rev-vdW-DF2 run on Si(100)-(2×1):H with one H bonded to each Si of every dimer, band of the bend of SiH bonded to three Si (4 modes per cell) at the reacting site before the step Si-H* + MoO2Cl2 → Si-MoO2Cl* + HCl, 1.2 nm² cell (remark: not checked against measurements) finished: infrared intensity (per cell, field normal to the surface) = 0.4 km/mol
rev-vdW-DF2 run on α-cristobalite SiO2(101) with a single-silanol density of 4.9 nm⁻², band of the bend of OH bonded to Si (the lower in wavenumber of 2 such; one mode per cell) at the reacting site after the step O-HfCl3* + NH3 → O-HfCl2(NH2)* + HCl (earlier: HfCl4 binds at O-H and loses Cl as HCl), 1.6 nm² cell (remark: not checked against measurements; the product may have lower forms; less sure, as it couples to atoms that were held) finished: infrared intensity (per cell, field normal to the surface) = 39 km/mol